[r2SCAN] rhombohedral ScH₆P₃O₁₂ (R3c, #161): maximum squared thickness-shear coupling factor = 3.0 %, largest effective transverse piezoelectric coefficient of a clamped film = 0.21 C/m2, maximum energy harvesting figure of merit = 0.93 GPa
[r2SCAN] tetragonal B₄CO₄ (I4̄, #82): maximum squared thickness-shear coupling factor = 2.7 %, largest effective transverse piezoelectric coefficient of a clamped film = 0.73 C/m2, maximum energy harvesting figure of merit = 8.1 GPa
[r2SCAN+U and HSE06] monoclinic Mn₄CaO₆ (P2₁, #4): maximum squared thickness-shear coupling factor = 0.5 %, largest effective transverse piezoelectric coefficient of a clamped film = 0.29 C/m2, maximum energy harvesting figure of merit = 0.6 GPa
[r2SCAN+rVV10 and r2SCAN] CIPS (InCuP₂S₆) (Cc, #9): maximum squared thickness-shear coupling factor = 3.6 %, largest effective transverse piezoelectric coefficient of a clamped film = 0.21 C/m2, maximum energy harvesting figure of merit = 0.5 GPa
[r2SCAN] RhAsS (P213): maximum squared thickness-shear coupling factor = 0.1 %, largest effective transverse piezoelectric coefficient of a clamped film = 0.16 C/m2, maximum energy harvesting figure of merit = 0.15 GPa
[r2SCAN] monoclinic Ca₂Rb₂Si₃O₉ (Pc, #7): maximum squared thickness-shear coupling factor = 4.0 %, largest effective transverse piezoelectric coefficient of a clamped film = 0.40 C/m2, maximum energy harvesting figure of merit = 2.6 GPa
[r2SCAN+rVV10 and r2SCAN] tetragonal ordered Mg₀.₂Hg₀.₄Cd₀.₄Se (I4̄m2, #119): maximum squared thickness-shear coupling factor = 3.4 %, largest effective transverse piezoelectric coefficient of a clamped film = 0.35 C/m2, maximum energy harvesting figure of merit = 1.0 GPa
[PBEsol+U] Pd2OF3 (Pm): maximum squared thickness-shear coupling factor = 0.5 %, largest effective transverse piezoelectric coefficient of a clamped film = 0.20 C/m2, maximum energy harvesting figure of merit = 0.33 GPa